Simulation summary

| crystal | space group | system | method | result | experimental value |
|---|---|---|---|---|---|
| CdCl2 | - | sheet, +2% biaxial strain in its plane | HSE06 | electron affinity χ 3.5 eV | - |
| intermetallic Li$_{2}$Y | Fd$\bar{3}$m | - | PBEsol | heat of formation 0.1 eV per atom | - |
| HgBiS$_{2}$ (mercury bismuth sulfide) | P3m1 | on the lattice of InBiS2 | r2SCAN | calculated band gap 0.0 eV | - |
| Sr$_{2}$TiNbO$_{6}$ (strontium titanium niobium oxide) | P4/mmm | +1.6% biaxial strain in the (110) plane | PBEsol | ε$_{zz}$ (z normal to the (110) plane) -0.820 % | - |
| LaLi2 | P6/mmm | - | PET-MAD-S 1.6 (machine-learned potential) | lowest ω$_{opt}$(Γ) (< 0 if imaginary) 119.7 cm^-1 | - |
| Sc$_{4}$GaN$_{5}$ (scandium gallium nitride) | Immm | on the lattice of Sc4InN5 | HSE03 | calculated band gap 1.3 eV | - |
| ZrTiS$_{4}$ (zirconium titanium sulfide) | P$\bar{4}$m2 | at 8 GPa | PET-OMat-S (machine-learned potential) | volume per atom 18 A^3/atom | - |
| As$_{2}$TaNbO$_{8}$ | Pm | - | PBEsol | calculated band gap 1.9 eV | - |
| layered α-lithium aluminium oxide | - | +0.75% biaxial strain in the (0001) plane | GW (G0W0 from PBE) | calculated minimum direct band gap 9.185 eV | - |
| MoPtSe4 | C2/m | - | rev-vdW-DF2 | volume per atom 21 A^3/atom | - |
| intermetallic PtAl$_{3}$ | C2/m | - | LDA | average DOS within approximately ±0.2 eV of the Fermi level 0.327 states/eV per atom | - |
| bcc lanthanum metal | - | - | PBE | mass per unit volume 6.080 g/cm³; average nearest-neighbor distance 3.666 Å; unit cell dimension a 4.233 Å; average of the 8 shortest interatomic distances from the La site 3.666 Å | density 5.97 g/cm³ (γ, higher allotrope, not at 20 C), a = 4.26 Å (γ, bcc, above 865 C) |
| Sr$_{3}$HfTi$_{2}$O$_{9}$ (strontium hafnium titanium oxide) | P4/mmm | +2% biaxial strain in the (001) plane | SevenNet-l3i5 (machine-learned potential) | volume per atom 13 A^3/atom | - |
| SrAgOF | P4/nmm | at 8 GPa | WC | volume per atom 14 A^3/atom | - |
| GeSi$_{3}$O$_{8}$ | C2 | +0.5% biaxial strain in the (001) plane | PBE | unit cell dimension a 7.242 Å; lattice parameter b 7.239 Å; c-axis length 7.105 Å; mass per unit volume 2.540 g/cm³; average nearest-neighbor distance 1.639 Å; minimum first-shell distance around Ge 1.753 Å | - |
| AlGaAs$_{2}$ (aluminum gallium arsenide) | P$\bar{4}$m2 | +0.8% biaxial strain in the (001) plane | PBEsol | calculated band gap 1.0 eV | - |
| dicesium selenide | P6$_{3}$/mmc | - | MACE-MPA-0 (machine-learned potential) | volume per atom 44 A^3/atom | - |
| zirconium titanate | I$\bar{4}$m2 | -1% biaxial strain in the (001) plane | PBEsol | unit cell dimension a 3.848 Å; c-axis length 10.29 Å; mass per unit volume 4.427 g/cm³; average nearest-neighbor distance 1.975 Å; minimum first-shell distance around Ti 1.963 Å; maximum distance from Ti to its first-shell neighbors 1.975 Å | unstrained ZrTiO4 (orthorhombic, Pbcn): density 5.15 g/cm³ (theoretical density from unit cell) |
| NbZrCrN3 | I4mm | -1% biaxial strain in the (001) plane | PBE | net spin moment 0.0 Bohr magnetons per atom | - |
| MgPbGe$_{2}$N$_{4}$ | Cm | at 2.5 GPa | HSE06@PBE | calculated minimum direct band gap 2.431 eV | - |
| BaSrZr$_{2}$O$_{6}$ (barium strontium zirconium oxide) | Amm2 | - | PBEsol | lowest ω$_{opt}$(Γ) (< 0 if imaginary) -34.09 cm^-1 | - |
| BaLaCo$_{2}$O$_{6}$ (barium lanthanum cobalt oxide) | P4/mmm | spins alternating (001) planes | r2SCAN | average DOS within approximately ±0.2 eV of the Fermi level 0.671 states/eV per atom | - |
| GeSi$_{5}$C$_{2}$ | Pmm2 | +0.5% biaxial strain in the (001) plane | PBE | volume per atom 15 A^3/atom | - |
| LaYAl2O6 | R32 | - | PBEsol | effective mass of electrons 1.25 m0 | - |